1. SrBi$_5$O$_9$ (space group P1, No. 1): r2SCAN+rVV10 net moment 0.00 μB per atom
2. CrFe2Zn (space group Cmm2): DFT-r2SCAN absorption of a small sphere in water (400 to 700 nm) 12 μm²/μm³, absorption of a small sphere in water (700 to 1350 nm) 4.0 μm²/μm³